First-principles data

Compound	Symmetry	System	Method	Remark	Conduction band minimum below the vacuum level [eV]
(11-20) Zn2Ca2S3Se surface	P3m1	4.2-Å-thick slab	HSE06@PBE	-	2.60
(110) CdMgO2 surface	P4/mmm	11.5-Å-thick slab	DFT-r2SCAN	-	3.44
Ga2SeS	P-3m1	isolated sheet, number of layers: 1	r2SCAN+D3(BJ)	doubtful	3.78
(11-20) GaInNAs surface	P3m1	3.7-Å-thick slab	DFT-PBEsol	-	3.74
(11-20) GaScMgO4 surface	R3m	8.2-Å-thick slab	DFT-PBEsol	-	2.68
(11-20) ZnMgO2 surface	R-3m	9.1-Å-thick slab	PBE+D3(BJ)	-	3.79
(010) SiGe surface	Ama2	film thickness: 16.6 Å, termination: H	PBE0@PBE	-	3.23
Pb7S6Se	C2/m	(100) surface, 8.6 Å film	DFT (LDA)	-	4.37
(11-20) AlGa3As4 surface	P3m1	10.0-Å-thick slab	DFT-r2SCAN	-	3.82
(10-10) GaIn5N6 surface	P31m	10.4-Å-thick slab	optB88-vdW	-	5.13
MoSSe	Pm	isolated sheet, 2 ML	PBE+D3(BJ)	doubtful	4.28
(11-20) CuAuLi4Sb2 surface	R3m	11.3-Å-thick slab	DFT (LDA)	-	3.43